Simulation summary

Task: estimate the PBEsol on HSE06 geometries result for the F$_{\mathrm{C}}$–P$_{\mathrm{C}}$ center in 4H-SiC (4H polytype, charge +1, spin 1/2, on the quasi-cubic site of C and the quasi-cubic site of C, about C1 symmetry, nucleus: Si with 3 C at 1.86 to 1.88 Å, with the most spin).
Answer: spin density integrated over the atom's Voronoi cell 0.335 electrons